{"formula": "Au2Bi2O2SSe", "sg": "No. 99", "xc": "rVV10", "volume [Å^3/atom]": 19.3}